| compound | symmetry | system | functional | remark | result |
|---|---|---|---|---|---|
| PbNi2F6 | P-31m | - | r²SCAN+rVV10 | - | magnetic moment 0.44 μB/atom |
| Y2AuZn | Fm-3m | - | r²SCAN | - | volume 22.9 A^3/atom |
| Ge5S2Se2Te | R3m | - | GGA-PBEsol | doubtful: it relaxed to a cell whose proportions differ from the given one's by over 8% | harmonic mean of the directional hole effective masses 0.204 m₀ |
| wurtz-stannite AgCd2GaS4 | - | under biaxial strain of -4.5% in the (001) plane | MACE-MPA-0 (machine-learned potential) | - | E_strained − E_unstrained 28.75 meV per atom; half-trace of the in-plane stress tensor (compression negative) -4.256 GPa |